Calculated properties

Compound; Space group; System; Method; Remark; Result
calcite-type MnCO3; -; neutral Vac_{C}, 40 atoms per supercell; r2SCAN meta-GGA; -; "mean outward shift of the defect site's first shell of neighbours 0.395 Å; largest shift of a host atom 0.457 Å"
Ag5Ca; No. 216; neutral Vac_{Ca}, 24 atoms per supercell; r2SCAN meta-GGA; -; "mean outward shift of the defect site's first shell of neighbours -0.027 Å; largest shift of a host atom 0.051 Å"
IrTiSi; No. 62; neutral Ti_{Ir}, 24 atoms per supercell; r2SCAN meta-GGA; -; "mean outward shift of the defect site's first shell of neighbours 0.073 Å; largest shift of a host atom 0.128 Å"
Al5CuRh6; No. 12; neutral Cu_{Rh} (next to 6 Al and 2 Cu), 36 atoms per supercell; r2SCAN meta-GGA; -; "mean outward shift of the defect site's first shell of neighbours 0.015 Å; largest shift of a host atom 0.077 Å"
Sc2YN; No. 166; neutral Y_{Sc}, 36 atoms per supercell; DFT (PBEsol); -; "mean outward shift of the defect site's first shell of neighbours 0.042 Å; largest shift of a host atom 0.079 Å"
PtScRa2O6; No. 225; neutral Vac_{O}, 40 atoms per supercell; r2SCAN meta-GGA; -; "mean outward shift of the defect site's first shell of neighbours 0.131 Å; largest shift of a host atom 0.198 Å"
AlLa5Mg4; No. 123; neutral Mg_{Al}, 40 atoms per supercell; r2SCAN meta-GGA; -; "mean outward shift of the defect site's first shell of neighbours 0.074 Å; largest shift of a host atom 0.074 Å"
MgCa3O4; No. 123; neutral Vac_{Ca} (site 2 of 2), 32 atoms per supercell; r2SCAN meta-GGA; -; "mean outward shift of the defect site's first shell of neighbours 0.092 Å; largest shift of a host atom 0.181 Å"
Ni3RuV4Zr4; No. 38; neutral Ru_{Zr} (next to 6 Ni, 1 Ru, 5 V and 4 Zr), 36 atoms per supercell; r2SCAN meta-GGA; -; "mean outward shift of the defect site's first shell of neighbours -0.030 Å; largest shift of a host atom 0.295 Å"
InAgAu2Sb; No. 156; neutral Sb_{In}, 30 atoms per supercell; r2SCAN meta-GGA; -; "mean outward shift of the defect site's first shell of neighbours 0.011 Å; largest shift of a host atom 0.081 Å"
CrAu12In3; P4/mmm; neutral In vacancy (site 1 of 2), 32-atom cell; r2SCAN meta-GGA; -; "mean outward shift of the defect site's first shell of neighbours -0.063 Å; largest shift of a host atom 0.099 Å"
GaIn3S4Te2; No. 8; neutral Vac_{In} (site 3 of 3), 30 atoms per supercell; r2SCAN meta-GGA; -; "mean outward shift of the defect site's first shell of neighbours -0.293 Å; largest shift of a host atom 0.873 Å"
HfSnPtS6; P3m1; neutral Pt-on-Sn antisite, 36-atom cell; r2SCAN+D3(BJ); -; "mean outward shift of the defect site's first shell of neighbours -0.154 Å; largest shift of a host atom 0.161 Å"
ZnCoRhTa; No. 216; neutral Ta_{Co}, 32 atoms per supercell; r2SCAN meta-GGA; doubtful; "mean outward shift of the defect site's first shell of neighbours 0.080 Å; largest shift of a host atom 0.081 Å"
Cd5Pb3S6Te2; No. 8; neutral Vac_{Cd} (site 4 of 5), 32 atoms per supercell; HSE06 hybrid DFT; -; "mean outward shift of the defect site's first shell of neighbours 0.300 Å; largest shift of a host atom 1.541 Å"
ZrTl4Te4; No. 12; neutral Vac_{Tl} (5-fold site), 27 atoms per supercell; r2SCAN meta-GGA; -; "mean outward shift of the defect site's first shell of neighbours -0.034 Å; largest shift of a host atom 0.166 Å"
Al2In2AsSb3; No. 156; neutral As_{Sb} (site 1 of 3), 32 atoms per supercell; r2SCAN meta-GGA; -; "mean outward shift of the defect site's first shell of neighbours -0.126 Å; largest shift of a host atom 0.129 Å"
HfZr3Sb2As2; P3m1; neutral Hf-on-Sb antisite (next to 3 Hf and 3 Zr), 32-atom cell; r2SCAN meta-GGA; -; "mean outward shift of the defect site's first shell of neighbours 0.049 Å; largest shift of a host atom 0.053 Å"
Zn4S2SeTe; No. 25; neutral Se_{Te}, 32 atoms per supercell; r2SCAN meta-GGA; -; "mean outward shift of the defect site's first shell of neighbours -0.129 Å; largest shift of a host atom 0.132 Å"
Al4PtCeGe2; No. 166; neutral Ce_{Al} (4-fold site), 32 atoms per supercell; DFT (PBEsol); -; "mean outward shift of the defect site's first shell of neighbours 0.178 Å; largest shift of a host atom 0.218 Å"
Zn7S6Se; No. 8; neutral Vac_{S} (site 5 of 6), 28 atoms per supercell; r2SCAN meta-GGA; -; "mean outward shift of the defect site's first shell of neighbours -0.162 Å; largest shift of a host atom 0.666 Å"
RhSbO4; No. 109; neutral Vac_{Rh}, 24 atoms per supercell; r2SCAN meta-GGA; -; "mean outward shift of the defect site's first shell of neighbours 0.080 Å; largest shift of a host atom 0.132 Å"
ZrHfLa2O7; No. 74; neutral Vac_{O} (next to 1 Hf and 1 Zr), 44 atoms per supercell; HSE06 hybrid DFT; -; "mean outward shift of the defect site's first shell of neighbours 0.002 Å; largest shift of a host atom 0.109 Å"
V3Fe3Al2; R3m; neutral V-on-Al antisite (next to 7 Fe and 7 V), 32-atom cell; r2SCAN meta-GGA; doubtful: a label or description may not fit the structure that was computed; mean outward shift of the defect site's first shell of neighbours -0.013 Å